DFT results

- amorphous In-Zn oxide (In:Zn = 1:1), O atom (bonded to 4 In; 3.83 Å from the defect) at an O vacancy holding one H (charge +1; as H on metal; the missing O was bonded to 2 In and 2 Zn; nearest metals Zn at 1.9 Å, In at 2.1 Å, In at 2.2 Å, Zn at 2.3 Å and Zn at 3.0 Å): LAK on r²SCAN geometries (remark: such values missed their lab check; a learned potential made the glass) oxygen-17 quadrupolar coupling C_Q 1.94 MHz
- amorphous indium gallium zinc oxide with an atomic ratio of In:Ga:Zn = 2:1:3, O atom (bonded to 2 In, 1 Ga and 1 Zn; to 1 In, 1 Ga and 1 Zn without the defect; 2.82 Å from the defect) at interstitial H (charge -1; as a hydroxyl; nearest metals Zn at 2.3 Å, Zn at 2.3 Å, Zn at 2.5 Å, Zn at 2.6 Å and Zn at 2.8 Å): HSE06 on r²SCAN geometries (remark: such values missed their lab check; a learned potential made the glass; metals trap two of the electrons, and in HSE06 such forms are almost never as stable as charge +1; includes a lasting rearrangement of the glass) oxygen-17 quadrupolar coupling C_Q -4.39 MHz
- amorphous indium zinc oxide with an atomic In:Zn ratio of 5:1, O atom (bonded to 3 In and 1 Zn at 1.93 to 2.31 Å), sample 7, generated by quenching, no defect introduced: LAK on r²SCAN geometries (remark: such values missed their lab check; a learned potential made the glass) oxygen-17 quadrupolar coupling C_Q 1.26 MHz
- amorphous In-Ga-Zn oxide (In:Ga:Zn = 5:1:6), O atom (bonded to 2 In and 2 Zn at 2.01 to 2.16 Å), defect-free, quenched sample 7: r²SCAN with semicore states (remark: such values missed their lab check; a learned potential made the glass) oxygen-17 quadrupolar coupling C_Q -2.05 MHz
- amorphous In2O3, O atom (bonded to 4 In; 3.82 Å from the defect) at interstitial H (charge -1; as a hydroxyl; nearest metals In at 2.5 Å, In at 2.7 Å, In at 2.8 Å, In at 2.9 Å and In at 2.9 Å): LAK on r²SCAN geometries (remark: such values missed their lab check; a learned potential made the glass; it may ionize in a larger cell; metals trap two of the electrons, and in HSE06 such forms are almost never as stable as charge +1; includes a lasting rearrangement of the glass) oxygen-17 quadrupolar coupling C_Q 1.15 MHz
- amorphous indium gallium oxide with an atomic In:Ga ratio of 1:2, O atom (bonded to 2 In and 1 Ga; 3.04 Å from the defect) at an O vacancy holding two H (charge +2; as one H on metal and a hydroxyl; the missing O was bonded to 2 In and 1 Ga; nearest metals Ga at 1.9 Å, In at 2.7 Å, Ga at 3.0 Å, Ga at 3.2 Å and In at 3.4 Å): LAK on r²SCAN geometries (remark: such values missed their lab check; a learned potential made the glass) oxygen-17 quadrupolar coupling C_Q 5.40 MHz
- amorphous gallium zinc oxide with an atomic Ga:Zn ratio of 5:1, O atom (bonded to 2 Ga and 2 Zn; 3.74 Å from the defect) at an O vacancy holding two H (charge 0; as two H on metals; the missing O was bonded to 3 Ga; nearest metals Ga at 1.8 Å, Ga at 2.1 Å, Ga at 2.2 Å, Ga at 3.1 Å and Zn at 3.4 Å): HSE06 on r²SCAN geometries (remark: such values missed their lab check; a learned potential made the glass; the sign means little, as η is near 1) oxygen-17 quadrupolar coupling C_Q -2.82 MHz
- amorphous gallium zinc oxide with an atomic Ga:Zn ratio of 2:1, O atom (bonded to 3 Ga; 2.72 Å from the defect) at interstitial H (charge -1; as H on metal; nearest metals Ga at 1.6 Å, Ga at 3.3 Å, Ga at 3.4 Å, Ga at 3.5 Å and Ga at 3.5 Å): HSE06 on r²SCAN geometries (remark: such values missed their lab check; a learned potential made the glass; usually not the lowest form at this charge) oxygen-17 quadrupolar coupling C_Q 6.47 MHz
- amorphous indium gallium zinc oxide with an atomic ratio of In:Ga:Zn = 4:1:1, O atom (bonded to 2 In and 1 Ga; 3.08 Å from the defect) at an O vacancy holding one H (charge +1; as H on metal; the missing O was bonded to 3 In; nearest metals In at 2.1 Å, In at 2.3 Å, In at 2.5 Å, In at 3.1 Å and In at 3.2 Å): r2SCAN (remark: such values missed their lab check; a learned potential made the glass) oxygen-17 quadrupolar coupling C_Q 6.07 MHz, asymmetry η_Q of the quadrupole coupling tensor 0.15
- amorphous indium gallium oxide with an atomic In:Ga ratio of 1:5, O atom (bonded to 1 In and 2 Ga at 1.84 to 2.12 Å), sample 8, generated by quenching, no defect introduced: r²SCAN with semicore states (remark: such values missed their lab check; a learned potential made the glass) oxygen-17 quadrupolar coupling C_Q 5.01 MHz
- amorphous indium zinc oxide with an atomic In:Zn ratio of 2:1, O atom (bonded to 4 In at 2.11 to 2.25 Å), sample 3, generated by quenching, no defect introduced: r²SCAN with semicore states (remark: such values missed their lab check; a learned potential made the glass) oxygen-17 quadrupolar coupling C_Q -1.94 MHz
- amorphous Ga-Zn oxide (Ga:Zn = 1:5), O atom (bonded to 4 Zn at 1.86 to 2.06 Å), defect-free, quenched sample 4: r²SCAN with semicore states (remark: such values missed their lab check; a learned potential made the glass) oxygen-17 quadrupolar coupling C_Q 2.12 MHz